Simulation summary

Crystal  Space group  Case  Functional  Result
ordered Cd₀.₁₂₅Zn₀.₈₇₅S  P3m1, trigonal  -  WC  calculated band-gap energy 1.77 eV
NaLuRuH₆  F4̄3m, cubic  -  SevenNet-l3i5+D3(BJ) (machine-learned potential)  polycrystalline longitudinal sound velocity 4.370 km/s; transverse wave speed c_T in a polycrystalline solid 2.084 km/s; Debye temperature from elastic constants 336.6 K
Zn₃Al₂S₅Se  R3, rhombohedral  -1.5% biaxial strain in the (0001) plane  hybrid DFT (HSE06)  calculated band-gap energy 3.56 eV
ScNi  Pm3̄m, cubic  -  DFT-PBEsol  electronic density of states near the Fermi level (within about 0.2 eV) 0.667 states/eV per atom; mean magnitude of the group velocity on the Fermi surface 5.863 10⁵ m/s